DFT results

We ran GGA-PBEsol on the (010) face of double perovskite LiLa2NbO6 (5.8 Å film) and found that its ionization energy is 5.21 eV.
We ran mBEEF on a (010) surface slab of BeZnTe2 (about 8 Å thick ({11-20} on the underlying hexagonal axes)) and found that its ionization energy is 5.87 eV.
We ran revTPSS on an isolated sheet of PoHgSe2 [C2/m] (4 layers) and found that its ionization energy is 4.94 eV.
When the (11-20) surface of OsTlO3 [R-3] (10.9 Å film) is calculated with HISS, the ionization energy is 4.72 eV.
We ran r²SCAN on the (0001) face of YF3 (yttrium fluoride) [P-3c1] (10.4 Å film) and found that its ionization energy is 9.23 eV.
We ran HSEsol on the (100) surface of In4AlP5 [I-4m2] (6.1 Å film) and found that its ionization energy is 5.68 eV.
When the (010) surface of MgCdSe2 [Cm] (8.5 Å film) is calculated with r²SCAN, the ionization energy is 6.31 eV.
When the (10-10) face of MgCdZnS3 [P6_3mc] (6.9 Å film) is calculated with r²SCAN, the ionization energy is 4.66 eV.
When an isolated sheet of ordered Hf0.75Zr0.25Se1.5Te0.5 [Cm] (1 layer) is calculated with HISS+SOC, the ionization energy is 5.51 eV.
When the (001) face of CoPTe [P2_13] (8.6 Å film) is calculated with GGA-PBEsol, the ionization energy is 4.77 eV.
We ran r2SCAN-L on a sheet of ZrSeTe [P21/m] (2 layers) and found that its ionization energy is 5.03 eV.
We ran r²SCAN on the (100) face of Ba4SnF10 [I4/m] (9.6 Å film) and found that its ionization energy is 4.03 eV.
We ran HSE on the (11-20) surface of MgMoN2 [P63/mmc] (5.8 Å film) and found that its ionization energy is 3.53 eV.
When a neutral missing nitrogen atom in a sheet of GaBNP (32-atom cell) is calculated with HISS (remark: doubtful), the ionization energy is 4.62 eV.
When the (001) face of K2Ag2GeS4 [Fddd] (15.5 Å film) is calculated with HSE, the ionization energy is 5.55 eV.
When the (110) face of K3BAs2 [C2/c] (19.0 Å film) is calculated with HISS, the ionization energy is 3.34 eV.
When the (110) face of MgGeN2 (magnesium germanium nitride) [I-42d] (10.0 Å film) is calculated with rMS-RPBEl, the ionization energy is 5.17 eV.
When the (010) surface of Hg2Zn2S3Se [Cm] (6.0 Å film) is calculated with HSE, the ionization energy is 6.47 eV.
We ran HSE12s on a sheet of TlCdF2Br [P4mm] (1 layer) (remark: doubtful) and found that its ionization energy is 3.16 eV.
When the (001) face of KCN (potassium cyanide) [Pmmn] (21.1 Å film) is calculated with r²SCAN, the ionization energy is 6.73 eV.
We ran HSE06+D3 on an isolated sheet of HgTeSe2 [C2/m] (3 layers) and found that its ionization energy is 5.40 eV.
We ran r2SCAN+D4 on the (100) surface of ThCl4 [I41/a] (12.9 Å film) and found that its ionization energy is 8.63 eV.
We ran vdW-DF-C09 on the (010) face of Na2CrF4 [P2_1/c] (14.0 Å film) and found that its ionization energy is 2.71 eV.
We ran PBEsol+D3 on the (11-20) face of Ga2Al2NP3 [P3m1] (9.2 Å film) and found that its ionization energy is 5.40 eV.